Simulation summary

PdIn3 in Cmcm, No. 63; N12 (remark: doubtful: it relaxed to a cell whose proportions differ from the given one's by over 8%); N(E) within ~0.4 eV of E_F 0.350 states/eV per atom
Ti3MoSi4 in Pm, No. 6, Ti_Mo× defect, 32-atom simulation cell; r2SCAN meta-GGA; N(E) within ~0.4 eV of E_F 0.499 states/eV per atom
L21 TiPd2Sn; TM; N(E) within ~0.4 eV of E_F 0.649 states/eV per atom
NbIr3 in Pm-3m, No. 221; PBEsol+SOC; N(E) within ~0.4 eV of E_F 0.454 states/eV per atom
InGa2BAs4 in R3m, No. 160; DFT (PBEsol); N(E) within ~0.4 eV of E_F 0.050 states/eV per atom
CrCo3 in Pm-3m, No. 221, Mn_Cr defect, 1-in-8 replacement; MS1; N(E) within ~0.4 eV of E_F 0.750 states/eV per atom; spin polarisation of the electronic states near the Fermi level -7.22 %; net spin magnetization integrated over the cell 36.77 μB; largest single-site spin moment (m_max) 3.227 μB
IrPt3Sb8 in R-3, No. 148, Bi_Sb defect (next to 3 Pt and 1 Sb), x_Bi = 12.5%; r2SCAN meta-GGA (remark: doubtful); N(E) within ~0.4 eV of E_F 0.394 states/eV per atom
Nb4WGe3 in C2/c, No. 15; SOGGA (remark: doubtful: the average over energy may be far from the value at the Fermi level itself, and can even change the other way); N(E) within ~0.4 eV of E_F 0.555 states/eV per atom
Hf2TiNbSi8 in Pm, No. 6, Zr_Hf defect (site 1 of 2), 1-in-4 replacement; HSE06 hybrid DFT; N(E) within ~0.4 eV of E_F 0.279 states/eV per atom
TiMoC2 in R3m, No. 160, Si_C defect (site 2 of 2), x_Si = 7.14%; SOGGA; N(E) within ~0.4 eV of E_F 0.146 states/eV per atom
Ag5Al in Pmmn, Ge substituting for Al, 1 in 4; DFT (PBEsol); N(E) within ~0.4 eV of E_F 0.296 states/eV per atom
A15 Nb3Ir; AM05; N(E) within ~0.4 eV of E_F 0.772 states/eV per atom
CsRbHgF6 in P3m1, No. 156, F_i× defect, 27-atom simulation cell; DFT (PBEsol) (remark: doubtful: the cells may differ in a second way, such as a distortion that only some of them made, so their differences needn't come from the stated change); N(E) within ~0.4 eV of E_F 0.512 states/eV per atom
Au2In3Sn in P-4m2, neutral In-on-Au antisite, 24-atom cell; OFR2; N(E) within ~0.4 eV of E_F 0.351 states/eV per atom
Au3Sb2 in Ibam, P substituting for Sb, 25% P; rev-vdW-DF2; N(E) within ~0.4 eV of E_F 0.415 states/eV per atom
Pt5NiCu6 in Immm, No. 71; r2SCAN meta-GGA (remark: doubtful: a missing or small moment may come from starting with too little spin, or none); N(E) within ~0.4 eV of E_F 1.062 states/eV per atom
Au (gold), Ir_Au defect, 1-in-27 replacement; r2SCAN meta-GGA (remark: doubtful); N(E) within ~0.4 eV of E_F 0.276 states/eV per atom
La2GaSb4 in P-4m2, No. 115; mBEEF; N(E) within ~0.4 eV of E_F 0.318 states/eV per atom
WAs2 (tungsten diarsenide) in C2/m, No. 12, Fe_W defect, 1-in-12 replacement; r2SCAN meta-GGA; N(E) within ~0.4 eV of E_F 0.373 states/eV per atom
Zr2RuGa3 in P63/mmc, No. 194; vdW-DF3-opt2; N(E) within ~0.4 eV of E_F 0.733 states/eV per atom
CaNi2SiAs in I4mm, No. 107; DFT-LDA; N(E) within ~0.4 eV of E_F 0.622 states/eV per atom
Ru3Rh2Co5 in P3m1; MS-B86bl; N(E) within ~0.4 eV of E_F 1.115 states/eV per atom; spin polarisation of the electronic states near the Fermi level -9.39 %; largest single-site spin moment (m_max) 1.930 μB
Hf2AlN in R-3m, neutral Al interstitial, 28-atom cell; r2SCAN+SOC; N(E) within ~0.4 eV of E_F 0.407 states/eV per atom
BaCaLa2Rh in P2/m, No. 10, Cd_Ca defect, 1-in-6 replacement; HSE06 hybrid DFT; N(E) within ~0.4 eV of E_F 0.738 states/eV per atom